{"compound": "Zr8C2SO", "space_group": "C2/m", "method": "DFT (r2SCAN)", "O–neighbour distance averaged over the 6 closest atoms [angstrom]": 2.384, "S–neighbour distance averaged over the 6 closest atoms [angstrom]": 2.483}
{"compound": "monoclinic Sc6O5", "space_group": "C2/m", "method": "DFT (r2SCAN)", "O–neighbour distance averaged over the 6 closest atoms [angstrom]": 2.224}
{"compound": "monoclinic Ti6C3O2", "space_group": "C2/m", "method": "DFT (r2SCAN)", "O–neighbour distance averaged over the 6 closest atoms [angstrom]": 2.165}